First-principles data

With DFT-PBEsol, we obtain for SnHg3S4 (space group P-43m) (remark: doubtful: the gap is so narrow that the bands may be inverted) an electron effective mass of 0.28 m_e.

Calculations on ordered GaSBr₀.₅I₀.₅ (space group Pmm2) with HSE06+D3(BJ) (remark: doubtful) yield an electron effective mass of 0.42 m_e.

With MS0, we obtain for BeHgZnSe3 (space group Imm2) an electron effective mass of 0.11 m_e.

Calculations on TlInCl₃ (space group R3) with v2-sregTM yield an electron effective mass of 0.52 m_e.